Computed values

When a (101̄0) slab of IrLa₂ (space group No. 164) (10.9 Å thin film) is calculated with rev-vdW-DF2 (remark: doubtful: it includes the strain energy of another functional's geometry), the surface energy is 1.0 J/m2.

We ran HSE06 on a (1 0 0) slab of Cu₄Ag₅ (space group No. 42) (7.8 Å thin film) (remark: doubtful: it includes the strain energy of another functional's geometry) and found that its surface energy is 1.0 J/m2.

When a (112̄0) slab of ZnHg₂Se₃ (space group No. 156) (4.2 Å thin film) is calculated with r²SCAN, the surface energy is 0.2 J/m2.

When the (10-10) surface of D019 Fe3Ga (space group P63/mmc) (4.4 Å film) is calculated with r²SCAN (remark: doubtful: it includes the strain energy of another functional's geometry), the surface energy is 1.7 J/m2.

We ran r²SCAN on a (112̄0) slab of Al₂MoWN₄ (space group No. 156) (6.0 Å thin film) and found that its surface energy is 1.7 J/m2.

When the (10-10) surface of Y3PdAl5 (space group P-62m) (12.1 Å film) is calculated with MACE-MPA-0 (machine-learned potential), the surface energy is 1.3 J/m2.

When a (1 1 0) slab of SrAsH (space group No. 11) (15.8 Å thin film) is calculated with BEEF-vdW (remark: doubtful: it includes the strain energy of another functional's geometry), the surface energy is 0.4 J/m2.

When the (111) surface of Ta2Co6B (space group Fm-3m) (12.7 Å film) is calculated with r²SCAN (remark: doubtful), the surface energy is 2.6 J/m2.

We ran MACE-MPA-0 (machine-learned potential) on the (101) surface of Au4Cu (space group I4/mmm) (8.5 Å film) and found that its surface energy is 0.9 J/m2. As measured, Cu0.2Au0.8 (alloy) has a mean surface energy of 1.14 J/m² (1123 K).

When a (1 0 0) slab of HfCa₂O₄ (space group No. 55) (8.5 Å thin film) is calculated with r²SCAN, the surface energy is 1.6 J/m2.

We ran HSE06 on a (101̄0) slab of Sn₃PtRh₂La₃ (space group No. 189) (12.9 Å thin film) (remark: doubtful: it includes the strain energy of another functional's geometry) and found that its surface energy is 1.1 J/m2.

When a (1 1 0) slab of CuMo (space group No. 123) (3.6 Å thin film) is calculated with r²SCAN, the surface energy is 2.1 J/m2.